Computed values

Within MVS, ScB4N5 [I-4] is found to have a hole conductivity effective mass (directional harmonic mean) of 1.527 m0. Within r²SCAN+D3(BJ), C2H6Cl5SeTa [Cmc21] (remark: doubtful) is found to have an effective mass of electrons of 4.93 m0. Zn2InAs2 [I4/mmm] was studied in PET-OMAD-S (machine-learned potential), where its lowest zone-center optical phonon frequency (negative if imaginary) equals 44.81 cm⁻¹. titanite-type CaGe2O5 [C2/c] (+5.4% shear strain between [100] and [010]) was studied in DFT (PBEsol), where its effective mass of electrons equals 0.34 m0. Within DFT (PBEsol), Au2Ag2Ga [P4/mbm] is found to have a reflectance (589 nm) of 75.18 %, a real part of the complex refractive index at 589 nm of 1.133, an imaginary refractive index (589 nm) of 3.703 and an imaginary refractive index (193 nm) of 1.415. SrRu2Ge2 [I4/mmm] was studied in r2SCAN meta-GGA, where its theoretical energy band gap equals 0.00 eV. Sc6Bi2P [P-62m] was studied in r2SCAN meta-GGA, where its volume per atom equals 22.5 Å^3/atom. Within r²SCAN+rVV10, Sn5S7 [P-3m1] (biaxial ε∥ = -1.6%, (0001) plane) is found to have a lattice strain Δd/d0 of the (0001) planes of 1.728 %. TiMoS2Te2 [P-6m2] (lattice fixed to that of HfMoS2Te2) was studied in rev-vdW-DF2 (remark: doubtful: a control may not isolate what it is meant to, or may not be quite as described), where its bulk modulus B0 equals 28 GPa. KRbU2O6 [Fm-3m] (+2% uniaxial strain along [111]) was studied in DFT (PBEsol), where its strong-absorption onset (α = 10 μm⁻¹) equals 3.093 eV, its reflectance (589 nm) equals 17.44 %, its real part of the complex refractive index at 589 nm equals 2.434, its imaginary refractive index (589 nm) equals 0.002, its real part of the complex refractive index at 193 nm equals 1.802 and its imaginary refractive index (193 nm) equals 1.174. Within rVV10, Nb2WReTe8 [Pmm2] is found to have a volume per atom of 27.2 Å^3/atom. MnRu3Ga4 [P4/mmm] was studied in PET-OMat-S (machine-learned potential) (remark: without LO-TO splitting), where its ω_max(Γ) equals 219 cm⁻¹. GaIn3N3As [P3m1] was studied in DFT (PBEsol), where its shear modulus (VRH average) equals 28.19 GPa, its modulus of elasticity (Hill average) equals 77.61 GPa, its elastic stiffness constant C11 equals 150.4 GPa, its elastic stiffness constant C12 equals 74.34 GPa, its elastic stiffness constant C13 equals 77.35 GPa and its elastic stiffness constant C33 equals 189.9 GPa. Within r²SCAN+SOC, Sc3In2N5 [Immm] is found to have an effective mass of electrons of 0.34 m0. TiSn3SSe7 [P3m1] (P = 1 GPa) was studied in r²SCAN+D3(BJ), where its volume per atom equals 24.1 Å^3/atom. Within PET-OMat-S (machine-learned potential), CoPt2Fe [P4/mmm] is found to have a formation enthalpy of -0.16 eV/atom.